{"compound": "tetragonal indium(III) arsenate (InAsO4)", "space_group": "I-4", "method": "DFT-PBEsol", "E_form [eV atom⁻¹]": -1.35, "measured": "InAsO4 (phase not stated): formation enthalpy -233.8 kcal/mol, or -1.69 eV/atom (298 K)"}
{"compound": "FePt2Hg", "space_group": "P4/mmm", "method": "DFT-PBEsol", "E_form [eV atom⁻¹]": -0.13}
{"compound": "rhombohedral Sc2Cd2O5", "space_group": "R3m", "method": "LAK", "remark": "doubtful: it includes the strain energy of another functional's geometry", "E_form [eV atom⁻¹]": -2.66}
{"compound": "orthorhombic discandium carbide (Sc2C)", "space_group": "Pnnm", "method": "DFT (LDA)", "E_form [eV atom⁻¹]": -0.42}